Calculated properties

| Formula | Symmetry | Functional | Result |
|---|---|---|---|
| rhombohedral C6H18Cr2N12 | R-3 | r2SCAN+rVV10 | lattice constant a 11.06 Å; lattice constant c 10.77 Å; density 1.582 g/cm³; mean distance to the nearest neighbour 1.121 Å; shortest distance from Cr to its first shell of neighbours 2.045 Å; longest distance from Cr to its first shell of neighbours 2.085 Å |
| monoclinic Cd2Ge2PAs3 | C2 | M06 | calculated smallest direct gap 1.169 eV |